Within transition-state theory on optB88-vdW//r2SCAN+rVV10, the reaction C4H9O3P* + H* → C4H10 + O3P* at a full inhibitor layer of butylphosphonic acid (bound by BuPO3H2 → PC4H10O3* + H*; 2.8 per nm²) on wurtzite-type CoO(0001) surface with a bridging OH coverage of 5.7 nm⁻² (model of the native oxide of Co) (slab cell with a surface area of 1.40 nm²) (remark: r2SCAN+rVV10 missed its lab check on layers' densities and losses; a product that is written as adsorbed lies loose; other bonds change too; the loss may only thin the layer; this method nearly closes the oxide's gap) is found to have a lg(r_net / s⁻¹) per site, competing pathways excluded, T = 150 °C of -18.7, a lg(r_net / s⁻¹) per site, competing pathways excluded, T = 250 °C of -12.5, a lg(r_net / s⁻¹) per site, competing pathways excluded, T = 350 °C of -8.2 and a lg(r_net / s⁻¹) per site, competing pathways excluded, T = 450 °C of -5.2.

Tetrakis(dimethylamido)hafnium adsorbed on a full inhibitor layer of aniline (bound by aniline → C6H6N* + H*; 1.4 per nm²) on dried amorphous SiO2, with strained, exposed Si and 1.4 free OH per nm² (1.45 nm² cell) was studied in transition-state theory on r2SCAN+rVV10 (remark: not checked against measurements; one patch of a glass that a learned potential made; the slab has a lower form; with estimated vibrations), where its Arrhenius activation energy for molecular desorption (250 °C) equals 1.77 eV, its decadic logarithm of the molecular desorption rate constant in s⁻¹ at 150 °C equals 1.2, its decadic logarithm of the molecular desorption rate constant in s⁻¹ at 250 °C equals 5.2 and its decadic logarithm of the molecular desorption rate constant in s⁻¹ at 350 °C equals 7.9.

Within transition-state theory on optB88-vdW//r2SCAN+rVV10, the reaction N-H* + Ru(EtCp)2 → N-Ru(EtCp)* + EtCpH (Ru(EtCp)2 = bis(ethylcyclopentadienyl)ruthenium) at a full inhibitor layer of 1,2-ethanedithiol (bound by ethanedithiol + NH2* → C2H5S2* + NH3; 3.4 per nm²), less one molecule per cell, on a-Si₃N₄ surface bearing 4.3 NH₂ groups and 4.3 NH groups per nm² (at a gas pressure of 10 Pa, in a 1.16 nm² simulation cell) (remark: not checked against measurements; a lower path may exist; an unconfirmed saddle; its edge-sharing tetrahedra may be unusually reactive; one patch of a glass that a learned potential made; the reference layer relaxed to a lower form; the slab has a lower form; with estimated vibrations) is found to have a log10[k(250 °C)/s⁻¹] for the adsorbed precursor state reacting of -13.3.

Within transition-state theory on HSE06-D3(BJ)//r2SCAN+rVV10, the reaction Si-H* + Ru(tmm)(CO)3 → Si-Ru(CO)3(tmm·H)* (Ru(tmm)(CO)3 = tricarbonyl(trimethylenemethane)ruthenium) on H–Si(110) (every top-layer Si singly H-terminated) (at a gas pressure of 10 Pa, in a 1.25 nm² simulation cell) (remark: r2SCAN+rVV10 missed its lab check on sticking probabilities; from a constrained structure, not a true saddle; the product can fall back, so it assumes a further step that takes 1 s; with estimated vibrations) is found to have a lg(r_net / s⁻¹) per site, competing pathways excluded, T = 150 °C of -14.3, a lg(r_net / s⁻¹) per site, competing pathways excluded, T = 250 °C of -13.6, a lg(r_net / s⁻¹) per site, competing pathways excluded, T = 350 °C of -13.4 and a lg(r_net / s⁻¹) per site, competing pathways excluded, T = 450 °C of -13.3.

The reaction Ru(EtCp)2 → C14H17Ru* + H* (by C-H scission, on the surface's metal atoms; Ru(EtCp)2 = bis(ethylcyclopentadienyl)ruthenium) at a full inhibitor layer of octylphosphonic acid (bound by OctPO3H2 → PC8H18O3* + ½ H2; 5.0 per nm²), less one molecule per cell, on TiN (100), bare (at a gas pressure of 10 Pa, in a 1.78 nm² simulation cell) was studied in transition-state theory on r2SCAN+rVV10 (remark: not checked against measurements; a lower path may exist; from a constrained structure, not a true saddle; with estimated vibrations), where its log10 γ (γ = reaction probability per collision) at 250 °C equals -33.6.

Within transition-state theory on optB88-vdW//r2SCAN+rVV10, the reaction O-H* + MoCl5 → O-MoCl4* + HCl at a full inhibitor layer of benzoic acid (bound by PhCOOH + OH* → C7H5O2* + H2O; 4.5 per nm²), less one molecule per cell, on amorphous Al₂O₃ with 7.2 OH/nm² (at a gas pressure of 10 Pa, in a 1.11 nm² simulation cell) (remark: not checked against measurements; an unconfirmed saddle; one patch of a glass that a learned potential made; other bonds change too; the slab has a lower form; with estimated vibrations) is found to have an activation energy for reaction out of the adsorbed state from the Arrhenius equation at 400 °C of 0.60 eV, a log10[k(400 °C)/s⁻¹] for the adsorbed precursor state reacting of 6.8, a common logarithm of the rate coefficient for the reverse process (per second) at 400 °C of 7.3 and a log10 γ (γ = reaction probability per collision) at 400 °C of -3.6.

The reaction C5H7N2* + H2O → IMe + OH* at a full inhibitor layer of 1,3-dimethylimidazol-2-ylidene (bound by IMe → C5H7N2* + ½ H2; 3.4 per nm²) on bare tungsten(110) (slab cell with a surface area of 1.48 nm²) was studied in rev-vdW-DF2//r2SCAN+rVV10 (remark: r2SCAN+rVV10 missed its lab check on layers' densities and losses), where its net reaction energy with reactants and products at infinite separation and the surface annealed equals 0.71 eV.

Within RPBE//r2SCAN+rVV10, the reaction Ru(cymene)(chd) → C16H21Ru* + H* (by C-H scission; Ru(cymene)(chd) = (1,3-cyclohexadiene)(p-cymene)ruthenium) on bare Pt(111) (1.07 nm² cell) (remark: not checked against measurements; its electronic state is in doubt) is found to have a ΔE_rxn (separated reactants → adsorbed products) of 1.32 eV.